Calculated properties

We ran EV93 on a (0001)-oriented surface of Ni2Sn3 (R-3c) (t_film = 10.9 Å) and found that its work function is 3.52 eV.
We ran DFT-PBEsol on the (001) surface of MgAgF4 (P21/c) (5.4 Å film) and found that its work function is 7.00 eV.